Computed values

- GeSe glass, reaction Ge-Ge + H2S → Ge-SH + H-Ge of one molecule with one Ge-Ge bond, at one 2.59 Å bond picked for a low transition state, with the attacked Ge bonded to 3 Se and 1 Ge, and the leaving Ge to 2 Se and 2 Ge at angles of 95°, 100° and 168° to the bond, in the product: r²SCAN+rVV10 (remark: a learned potential made the glass; other bonds change too) Ge(attacked)–Ge(leaving) distance 3.47 angstrom, distance from the molecule-derived S to the attacked Ge site 2.69 angstrom, distance between the attacking molecule's sulfur and the transferring hydrogen 2.60 angstrom, interatomic distance between the departing Ge and the migrating H 1.54 angstrom